* TlCuAl<sub>2</sub>O<sub>4</sub> (P-6m2, No. 187): SevenNet-l3i5 (machine-learned potential) (remark: without LO-TO splitting) maximum zone-center phonon frequency (no LO-TO splitting) 758 1/cm